Calculated properties

compound  space group  functional  result
tetragonal Hf2Zr4Ni5Ru  I4mm  HSEsol  calculated band gap 0.0 eV
Cs3Bi3SeS5  Cm  DFT-PBEsol  speed of sound (shear waves, polycrystal) 1.856 km/s; Debye characteristic temperature from elastic data 197.7 K; reciprocal of the direction-averaged inverse hole effective mass 1.513 m0